First-principles data

Ba6Cd2In (Fmmm)
functional: r²SCAN
heat of formation: -0.32 eV atom⁻¹

Ta18IrGe11 (tantalum iridium germanide) (C2), spin-paired calculation
functional: r²SCAN
heat of formation: -0.35 eV atom⁻¹

Ti2AlN (P63/mmc)
functional: r²SCAN
heat of formation: -1.29 eV atom⁻¹

Zn7Tl24GeCl40 (I-4m2)
functional: HSEsol
heat of formation: -1.11 eV atom⁻¹

HfZr2Bi3 intermetallic (Cmcm)
functional: r²SCAN
heat of formation: -0.41 eV atom⁻¹

MoF3 (R-3c)
functional: r2SCAN+rVV10
heat of formation: -2.60 eV atom⁻¹

Y3Pd4Ga7 (C2/m), no spin
functional: r2SCAN+rVV10
heat of formation: -0.81 eV atom⁻¹

Sr3Bi2Se6 (strontium bismuth selenide) (C2/m)
functional: r²SCAN
heat of formation: -1.46 eV atom⁻¹